Simulation summary

Calculations on SiH3CH2CHCH2(ads) on CoSi2(111) with Si termination with rev-vdW-DF2 (remark: this method missed its lab check on binding energies) yield a Gibbs adsorption energy within the harmonic approximation at 200 °C and 10 Pa of 0.66 eV, a Gibbs adsorption energy within the harmonic approximation at 300 °C and 10 Pa of 0.94 eV and a Gibbs adsorption energy within the harmonic approximation at 400 °C and 10 Pa of 1.22 eV.
With harmonic transition-state theory on rev-vdW-DF2, we obtain for O-O bond scission in adsorbed O2 to give 2 O* on Ru(0001) precovered by 5.9 O nm⁻² (surface cell area 1.02 nm²) (remark: this method missed its lab check on clean surfaces' barriers; no saddle, as the path falls straight to the products) a log10 kf(200 °C) in s⁻¹ of 13.0, a log10 kf(300 °C) in s⁻¹ of 13.1, a log10 kf(400 °C) in s⁻¹ of 13.1 and a log10 of the site-normalized backward rate constant in s⁻¹ at unit coverages, 300 °C of -11.1.
Calculations on the gas-phase dissociative electron attachment e⁻ + PH(OMe) → PH⁻ + OCH3 with r2SCAN-D4//ωB97X-D3(BJ) (remark: not checked against measurements) yield a thermodynamic energy threshold E_thr at 0 K of 2.17 eV.
With r2SCAN-D4//ωB97X-D3(BJ), we obtain for the gas-phase dissociative ionization e⁻ + Ta(NtBu)F → TaF + NtBu⁺ (rearranged) + 2 e⁻ (remark: not checked against measurements) a thermodynamic energy threshold E_thr at 0 K of 11.99 eV.
Calculations on a polar tetragonal (P4mm) PbTiO3(001) slab between the (001) faces of two short-circuited iridium electrodes (17 cation planes thick, ending in TiO2, fcc Ir strained to fit the film, abrupt single-domain model) with spin-polarized r2SCAN+rVV10 on geometries relaxed without spin (remark: the same calculation in HSE06 missed its lab check; carriers spilled into the film in r2SCAN+rVV10, so barriers and fields reflect a pinned band edge, not the interface) yield an n-type SBH (polarization away from the interface) of 0.49 eV, an EC − EF at the interface that the polarisation points towards of -0.39 eV, a hole injection barrier at the electrode from which the polarization points away of 1.50 eV and a hole injection barrier at the electrode to which the polarization points of 2.38 eV.
Calculations on an isolated Se⁰–Sr⁰ atom pair (most stable electronic state found within the spin-unrestricted approach) with scalar-relativistic PBE0 (remark: unlike r2SCAN's) yield a net unpaired electron count at an internuclear distance of 1.3 Å of 0.00.
With transition-state theory on r2SCAN+rVV10 (no better than guessing on published processes), we obtain for the initial uptake of (cyclopentadienyl)trimethoxohafnium after the inhibitor acetylacetone (enol) (100 Pa; a full layer wherever it stays) on bare W(110) against amorphous Si3N4 having 4.3 NH2 and 4.3 NH sites per nm² (p_precursor = 10 Pa) (remark: this method missed its lab check on sticking probabilities; first steps on ideal surfaces, not a film's selectivity; one patch of a glass that a learned potential made; the slab has a lower form; this approach missed its lab check on selectivity; uptake on W(110) is rough) a decadic logarithm of the uptake rate ratio r(W(110))/r(Si3N4) at 150 °C of -14.5, a decadic logarithm of the uptake rate ratio r(W(110))/r(Si3N4) at 250 °C of -12.7 and a decadic logarithm of the uptake rate ratio r(W(110))/r(Si3N4) at 350 °C of -11.1.
Calculations on an N vacancy (4.3 Å into the electrode from the electrode's outer plane; nearest its centre are Ti at 2.2 Å, Ti at 2.2 Å and Ti at 2.2 Å) in a stack of metal-insulator-metal stack (amorphous HfO2, TiN(001) electrodes, O excess of 5.2 atoms/nm²) with PBEsol on r2SCAN geometries (remark: atoms' shifts narrowly missed their lab check; one small model of the interface; the stack has a lower, rebuilt form; includes a wider rearrangement of the stack) yield an initial-state Ti 2p binding-energy shift caused by the defect (one atom 2.2 Å from the defect's centre, the 4th highest in value of 4 sorts there) of -0.38 eV, an initial-state Ti 2p binding-energy shift caused by the defect (mean over 2 atoms 2.2 Å from the defect's centre, the 3rd highest in value of 4 sorts there) of -0.26 eV, an initial-state Ti 2p core-level shift (CLS) in binding energy due to the defect for a single atom at 2.2 Å from its centre (2nd highest in value of 4 inequivalent sites there) of -0.22 eV, an initial-state Ti 2p core-level shift (CLS) in binding energy due to the defect for a single atom at 2.2 Å from its centre (highest in value of 4 inequivalent sites there) of -0.14 eV, an initial-state N 1s binding-energy shift caused by the defect (mean over 2 atoms 3.0 Å from the defect's centre, the 6th highest in value of 6 sorts there) of -0.52 eV and an initial-state N 1s binding-energy shift caused by the defect (one atom 3.0 Å from the defect's centre, the 5th highest in value of 6 sorts there) of -0.31 eV.
With PBEsol + Boltzmann transport with a constant mean free path, we obtain for AuCdLa [P-62m] (after r2SCAN structural relaxation) (remark: not checked against measurements) a transverse orbital magnetoresistance ratio averaged over three axes for field times mean free path of 100 T nm of 1.9 %, a transverse orbital magnetoresistance ratio averaged over three axes for field times mean free path of 1000 T nm of 58 %, a longitudinal orbital magnetoresistance Δρ/ρ at Bℓ = 100 T nm, averaged over three axes of 0.85 % and a longitudinal orbital magnetoresistance Δρ/ρ at Bℓ = 1000 T nm, averaged over three axes of 17 %.
Calculations on a Zn atom (bonded to 4 O at 1.95 to 2.11 Å) in amorphous Ga-Zn oxide (Ga:Zn = 1:1) (defect-free, quenched sample 2) with LAK on r2SCAN geometries (remark: such values missed their lab check; a learned potential made the glass) yield a ⁶⁷Zn quadrupolar coupling constant C_Q of -22.8 MHz.
Calculations on the gas-phase reaction Ti(C5Me5)(NMe2)3 → Ti(C5Me5)H(NMe2)2 + MeN=CH2 with PBE0-D3(BJ) (remark: not checked against measurements) yield a ΔH_298K for the reaction of 166.3 kJ mol⁻¹ and a reaction entropy at a temperature of 298 K and a pressure of 1 bar of 186 J/(mol K).
Calculations on Mo(cyclo[CCHCHCHCHCH]) adsorbed on Si-terminated tetragonal MoSi2(112) with rev-vdW-DF2 yield a minimum adsorbate–surface Mo–Si distance of 2.55 angstrom, a minimum Mo(ads)-Mo(surf) bond distance of 3.23 angstrom, a minimum adsorbate–surface C–Si distance of 1.91 angstrom, a longest intra-adsorbate Mo-C bond length of 2.37 angstrom and a d_max(C-C) within the adsorbate of 1.45 angstrom.
Calculations on Sn on Ge's site in rutile GeO2 [P42/mnm] (neutral, 1e20 defects/cm³) with HSE06 (partly with r2SCAN force constants) + T-matrix and Boltzmann transport (remark: the same calculation in r2SCAN missed its lab check) yield a κ_lat perpendicular to c at 300 K of 37.8 W/m-K and a lattice thermal conductivity along the c axis at 300 K of 61.8 W/m-K.
Calculations on a Si dangling bond (backed by three Si) with added H near the interface of HfO2/SiO2 on Si(001) (model 2) (0.8 Å into the Si from interface 1, the upper (001) face of Si against SiO2) with HISS (remark: one site in one model; a lower structure may be missing; the same calculation in HSE06 missed its lab check) yield an E(products) − E(reactants) for passivation by atom exchange with molecular H2, with εF at silicon midgap of -1.24 eV.
With hybrid DFT (HSE06), we obtain for a chlorine interstitial (Cl_i) in wurtzite GaN (remark: a lower state may be missing; the host's gap may be too narrow; this method missed its lab check) a charge-state transition level (+/−) referenced to the VBM of 2.63 eV and a charge-state transition level (+/−) under the CBM of 0.58 eV.
Calculations on Al on Ti's site next to a vacancy of O in anatase TiO2 [I41/amd] (charge +2, spin 1/2, about C1 symmetry, nucleus: Ti with 6 O at 1.86 to 2.05 Å, 2.05 Å from the atom with the most spin) with hybrid DFT (HSE06) (remark: the defect's images may have set the spin's place) yield a ⁴⁷Ti principal hyperfine coupling constant (smallest in magnitude) of 3.05 MHz, a principal titanium-47 hyperfine parameter of intermediate magnitude of 3.66 MHz, a ⁴⁷Ti principal hyperfine coupling constant (largest in magnitude) of 3.75 MHz and a core contribution to A_iso(⁴⁷Ti) of -1.38 MHz.